RhPt, thin film exposing the (10-11) face, film thickness ~9 Å, {533}-oriented with respect to the parent cubic axes, Ni in place of the outermost Pt
functional: DFT (PBEsol)
work function: 5.09 eV

CaPd4In2Sn (space group R-3m), Ge substituting for Sn, 25% Ge
functional: DFT-LDA
density of states within about 0.4 eV of the Fermi level: 0.379 states/eV per atom

LaAl2C2 (space group P-3m1)
functional: DFT (PBEsol)
bulk modulus: 143 GPa

tetragonal Sr2CuFeO3S (space group P4/nmm, no. 129), (100) face, 7.7 Å thin film
functional: DFT (PBEsol)
surface energy: 0.83 J/m2

tetragonal SrY2Sn9 (space group P4/mmm, no. 123), neutral Sn vacancy (site 4 of 4), supercell size: 24 atoms, reference: pure elements
functional: HSE06 hybrid DFT
remark: doubtful: it includes the strain energy of another functional's geometry
defect formation energy: 0.63 eV

monoclinic La4GaSb (space group C2/c, no. 15), (100) face, 8.2 Å thin film
functional: HSE06 hybrid DFT
density of states within about 0.2 eV of the Fermi level: 1.003 states/eV per atom

tetragonal Sc2TiNbGe2 (space group P-4m2, no. 115), (001) face, 22.0 Å thin film
functional: r2SCAN+SOC
density of states within about 0.2 eV of the Fermi level: 0.654 states/eV per atom

tetragonal Au2PdSn (space group I-4m2, no. 119), (100) face, 8.2 Å thin film
functional: HSE12s
work function: 4.66 eV